According to rev-vdW-DF2, the band of the O-H stretch of OH bonded to Mg and Si (one mode per cell) at the reacting site after the step O-SiMe3* + MgCp2 → O-Mg(C5H5)* + Si(C5H5)Me3 (earlier: SiMe3(NMe2) binds at O-H and loses NMe2 as HNMe2) on α-cristobalite SiO2(101) with 4.9 single silanols per nm² (1.6 nm² cell) (remark: such values missed their lab check in r2SCAN+rVV10; the product may have lower forms) has a harm. freq. of 3628 cm⁻¹.